1. Mg4Pt2InAl in P-6m2, Cd substituting for In, 1 in 4: HSE06 density of states N(E) averaged over approximately E_F ± 0.4 eV 0.282 states/eV per atom
2. monoclinic Pt3V2S3Se7 in Cm, #8: rVV10 cell volume per atom 21.1 Å³/atom
3. orthorhombic Fe2V3Nb3 in Fmmm, #69: PBEsol average distance between V and its 8 nearest neighbours 2.619 angstrom
4. orthorhombic Fe3O4 in Amm2, #38, Re_Fe defect (site 1 of 2), 1 in 18: r2SCAN density of states N(E) averaged over approximately E_F ± 0.4 eV 0.343 states/eV per atom, degree of spin polarisation around E_F -12.70 %, total magnetization of the cell 1.236 Bohr magnetons, largest local magnetic moment (spin contribution) 3.797 Bohr magnetons
5. hexagonal Co3Si in P63/mmc, #194: HISS density of states N(E) averaged over approximately E_F ± 0.4 eV 0.451 states/eV per atom
6. tetragonal Ag3Au12Mn in P4/mmm, #123: PBEsol degree of spin polarisation around E_F -11.57 %, largest local magnetic moment (spin contribution) 4.171 Bohr magnetons
7. orthorhombic Ni2CoMo3Si3(010) surface in Imm2, #44, 6.1 Å film: HSE06 density of states N(E) averaged over approximately E_F ± 0.2 eV 0.319 states/eV per atom
8. MnBiO4, (110) film, about 8 Å thick (on the ordered crystal's own axes): r2SCAN calculated band gap 0.00 eV
9. monoclinic Ba6S5Te in C2/m, #12, neutral Va_Ba defect (site 2 of 2), 36-atom cell: HSEsol calculated widest DOS gap near the Fermi level E_F 2.256 eV, total magnetization of the cell 2 Bohr magnetons, largest local magnetic moment (spin contribution) 0.631 Bohr magnetons
10. ScHfAu4 in P4/mmm: HSE06 (remark: doubtful: it includes the strain energy of another functional's geometry) enthalpy of formation -0.76 eV atom⁻¹
11. tetragonal GaZnPdRh in P4mm, #99, neutral Rh_Ga defect, 32-atom cell: HSE06 density of states N(E) averaged over approximately E_F ± 0.4 eV 0.247 states/eV per atom
12. tetragonal AlInP2(110) surface in I-42d, #122, 4.0 Å film: r2SCAN ionization potential 6.00 eV